DFT results

Formula  Symmetry  Method  Largest atomic magnetic moment [μ_B]  Saturation magnetic polarisation J$_s$ [T]  Energy change from FM to the most stable non-FM ordering [meV per magnetic atom]
CoPdF$_6$  R-3, rhombohedral  DFT-r2SCAN  2.69  0.36  9
NaLiCoS$_2$  P2$_1$/c, monoclinic  DFT-r2SCAN  2.26  0.00  -101